First-principles data

Cu5V (Cmmm); DFT-PBEsol (remark: not the ground state); density ρ: 8.622 g/cm3; average nearest-neighbor distance: 2.519 angstrom; lattice parameter a: 3.697 angstrom; b lattice parameter: 10.67 angstrom; cell parameter along the c axis: 3.601 angstrom; average nearest-neighbor distance at the 12-coordinate Cu site: 2.557 angstrom